First-principles data

r2SCAN+rVV10 run on hexagonal LaAu2Bi (space group P63/mmc) finished: plasma frequency = 3.39 eV, rms Fermi velocity = 6.73 ×10⁵ m/s, resistivity times mean free path = 30.8 ×10⁻¹⁶ Ω m², lowest plasma frequency = 3.12 eV, highest plasma frequency = 3.88 eV, resistivity times mean free path along best axis = 23.2 ×10⁻¹⁶ Ω m²